Simulation summary

r²SCAN gives ML GeS (structure type: SnS) (under +4% biaxial strain, relaxed from a polar initial structure) (remark: not checked against measurements) an in-plane lattice constant along armchair of 4.878 Å, a lattice parameter in the zigzag direction of 3.677 Å, a thickness t between the top and bottom planes of atoms of 2.57 Å, a polar displacement of the metal atoms along the armchair direction of 0.859 Å, an in-plane electric polarisation (P_2D) of 531 pC/m and an effective charge per metal atom averaged over the polar displacement of 3.5 e.